Computed values

HSE06 gives Al on Si's site next to C on Si's site in 3C-SiC (space group F-43m) (3C polytype, charge 0, spin 1/2, about Cs symmetry, nucleus: C with 1 C at 1.59 Å, 2 Si at 1.94 Å and 1 Al at 2.19 Å, with the most spin) an isotropic ¹³C hyperfine coupling constant of 49.5 MHz, a b(¹³C) (where A∥ = a + 2b) of 44.8 MHz, a spin density integrated over the atom's Voronoi cell of 0.468 electrons, an atomic s spin population ρ_s (PAW sphere) of 0.016 electrons and a spin-up minus spin-down p occupation in the atom's PAW sphere of 0.251 electrons.